formula, space group, method, polycrystalline transverse sound velocity [km s⁻¹], Debye temperature derived from elastic moduli [K], experiment
Cs2ZrBrCl5, #8, DFT-PBEsol, 1.284, 135.7, -
Cd2ICl5, C2, DFT-HSE06, 0.670, 64.43, -
FeNiF6, R-3, DFT-PBEsol, 2.893, 414.8, -
CoAl2, P4/mmm, DFT (LDA), 4.316, 589.0, -
RbLiZn3O4, #8, DFT-PBEsol, 2.816, 403.2, -
Sn, Cmcm, DFT-PBEsol, 1.841, 182.5, "Sn (I41/amd): transverse speed of sound = 1600 m/s (298 K, approximate typical value); Sn (phase not stated): Debye temperature = 199 K (calorimetric, low-temperature limit)"
Si5Sn, P3m1, DFT-HSE06, 4.228, 495.0, -
La2Cu2Al5Ga, Amm2, MACE-MPA-0 (machine-learned potential), 3.152, 385.1, -